Computed values

DFT-PBEsol gives TiMoRu2 [#123] (cell parameters taken from TiTaRu2) a calculated band gap of 0.00 eV.
LAK predicts that Ta2Nb2WSi5 [#166] has a calculated band gap of 0.00 eV.
DFT-HSE06 predicts that Cu2In2SSe3 [C2] has a calculated band gap of 0.79 eV. Experiment gives CuInS0.5Se1.5 (alloy, I-42d) a band gap of 1.0 eV (film, spray pyrolysis).
DFT-PBE gives ScGa2AlN4 [#156] (+3.6% biaxial strain parallel to (0001)) a calculated band gap of 1.92 eV.